Computed values

When the reaction O-WF5* + MeNH2 → O-WF4(NHMe)* + HF (co-reactant's ligand exchange; following O-H* + WF6 → O-WF5* + HF; the grafted W is bonded to one O of the surface) on α-cristobalite SiO₂(101) with a single-silanol density of 4.9 nm⁻² (in-plane supercell area of 1.63 nm²) is calculated with transition-state theory on r2SCAN+rVV10 (remark: this method missed its lab check on barriers; a higher saddle may lie on the way; the products lie above the transition state), the log10 k for the surface reaction of the adsorbed reactant (k in s⁻¹, 300 °C) is 5.8 and the log10 k for the surface reaction of the adsorbed reactant (k in s⁻¹, 400 °C) is 7.1.

We ran transition-state theory on rev-vdW-DF2//r2SCAN+rVV10 on the reaction CH3* + H* → CH4(g) (recombinative desorption) at the two atoms of one dimer (Ga-CH3 and As-H) on otherwise clean GaAs(001) c(4×4)α (at the center dimer of a dimer block, 1.28 nm² supercell) (remark: r2SCAN+rVV10 missed its lab check on barriers; the surface rearranged as it relaxed) and found that its log10 of the rate coefficient for crossing the barrier, in s⁻¹, at 400 °C is 3.1, its log10 of the rate coefficient for crossing the barrier, in s⁻¹, at 550 °C is 4.9 and its log10 of the rate coefficient for crossing the barrier, in s⁻¹, at 700 °C is 6.2.